Simulation summary

F/AlN(0001) at θ = 0.75 F per surface Al, surface Al atom (bonded to 3 N and F; 1.8 Å below the adsorbate-free surface's top heavy atom) beside intact adsorbed AlMe2Cl, coverage 1.00 per nm² by r2SCAN ΔSCF on r2SCAN+rVV10 geometries (remark: its lab check passed, but had no case like this; the slab has an unscreened polarization field; at best metastable, as a reacted form is lower; a bond of the surface opens) => final-state (screening) part of the Al 2p3/2 shift (relative to the substrate's own line) 0.28 eV